{"compound": "amorphous SiO₂ with 4.1×10¹⁴ OH/cm²", "system": "reaction O-H* + MoCl5 → O-MoCl4* + HCl at a full inhibitor layer of CF3COOH (bound by CF3COOH + OH* → C2O2F3* + H2O; 3.4 per nm²), in-plane cell area 1.45 nm², pressure of the gas 10 Pa", "method": "transition-state theory on r2SCAN+rVV10", "remark": "not checked against measurements; a higher saddle may lie on the way; one patch of a glass that a learned potential made; the slab has a lower form; with estimated vibrations", "log10 of the prefactor of the reaction from the adsorbed state in s⁻¹ (400 °C)": 13.2, "log10 of the rate constant of the reaction from the adsorbed state in s⁻¹ (400 °C)": -5.0}
{"compound": "bare Ru(0001)", "system": "reaction HfCp(NMe2)3 → Hf(C5H5)(NMe2)2* + NMe2* (HfCp(NMe2)3 = (cyclopentadienyl)tris(dimethylamido)hafnium) at a full inhibitor layer of N,N-dimethylaniline (bound by PhNMe2 → C8H10N* + ½ H2; 1.9 per nm²), 1.57 nm² cell, gas at 10 Pa", "method": "transition-state theory on r2SCAN+rVV10", "remark": "not checked against measurements; from a constrained structure, not a true saddle; the inhibitors move aside, over an unknown barrier; with estimated vibrations", "log10 of the prefactor of the reaction from the adsorbed state in s⁻¹ (250 °C)": 8.4, "log10 of the rate constant of the reaction from the adsorbed state in s⁻¹ (250 °C)": -19.2}